First-principles data

aluminum antimonide (space group F4̄3m) by r2SCAN meta-GGA -> bulk modulus 56 GPa; vs lab value: bulk modulus 58 GPa (zincblende)
glaserite-type K3Na(SeO4)2 (space group P-3m1) by r2SCAN meta-GGA -> bulk modulus 34 GPa
strontium iron nitride Sr₂FeN₂ (space group C2/m) by r2SCAN meta-GGA -> bulk modulus 60 GPa
barium strontium oxide BaSr₂O₃ (space group Immm) by r2SCAN meta-GGA -> bulk modulus 86 GPa
lithium hexafluorophosphate (space group R3̄) by r2SCAN+rVV10 -> bulk modulus 30 GPa
Cs2Rb5O2Br3 (space group I4/mmm) by r2SCAN meta-GGA -> bulk modulus 15 GPa
K2NaGaP2 (space group Ibam) by r2SCAN meta-GGA -> bulk modulus 27 GPa
chalcopyrite-type LiPN₂ by r2SCAN+rVV10 -> bulk modulus 148 GPa